Simulation summary

With DFT (r2SCAN), we obtain for Cu2Te2Se [P-1] a density of 6.28 g/cm³, an energy above competing phases of 105 meV/atom, a cohesive energy of 2.98 eV/atom and a states at Fermi level of 0.22 per eV per atom.
In experiments on Ta2N (P63/mmc), the density is 15.6 g/cm³ (300 K, bulk material) and the cohesive energy is 7.98 eV per atom (atomization enthalpy at 298 K, thermochemical cycle). Calculations on Ta2N [P-3m1] (no spin) with DFT (r2SCAN) yield a density of 15.58 g/cm³, a cohesive energy of 7.81 eV/atom and a states at Fermi level of 0.374 per eV per atom.
Calculations on Ca₂LaMoO₅N [P2₁] with DFT (r2SCAN) yield a density of 5.03 g/cm³, an energy above competing phases of 52 meV/atom and a cohesive energy of 6.00 eV/atom.
With DFT (r2SCAN), we obtain for Cs₁₁La₁₃N₂Se₃S₂₀ [Pm] a density of 4.45 g/cm³, an energy above competing phases of 35 meV/atom and a cohesive energy of 4.84 eV/atom.
Calculations on Ag₃PdIn₂(SO₄)₆ [P-1] with r²SCANh yield a density of 4.31 g/cm³ and an energy above competing phases of 7 meV/atom.
When FeNi2 (awaruite, Pm-3m) is measured, the density is 8.1 g/cm³ (natural mineral, specific gravity, minor Co, S and SiO2). With DFT (r2SCAN), we obtain for FeNi₂ [Pmma] a density of 8.75 g/cm³, an energy above competing phases of 7 meV/atom, a cohesive energy of 4.77 eV/atom and a states at Fermi level of 0.53 per eV per atom.
Calculations on Sr3AlO4F [I4/mcm] with DFT (r2SCAN) yield a density of 4.87 g/cm³, an energy above competing phases of -20 meV/atom and a cohesive energy of 5.70 eV/atom.
Calculations on Ba2AgSi3 [Fddd] with DFT (r2SCAN) yield a density of 4.84 g/cm³, an energy above competing phases of -100 meV/atom and a cohesive energy of 4.01 eV/atom.
Calculations on alpha-Sr2VO4 [I4/mmm] with r²SCAN+U yield a density of 5.16 g/cm³ and an energy above competing phases of -10 meV/atom.
With r²SCAN+rVV10, we obtain for In₃Te₄ [R-3m] a density of 6.55 g/cm³, an energy above competing phases of 23 meV/atom, a cohesive energy of 2.97 eV/atom and a states at Fermi level of 0.18 per eV per atom.
Calculations on SrFe₃(PO₄)₃ [Imma] with r²SCAN+U yield a density of 3.88 g/cm³ and an energy above competing phases of -14 meV/atom.
Calculations on KCdP [P6₃/mmc] with DFT (r2SCAN) yield a density of 3.65 g/cm³, an energy above competing phases of -91 meV/atom and a cohesive energy of 2.26 eV/atom.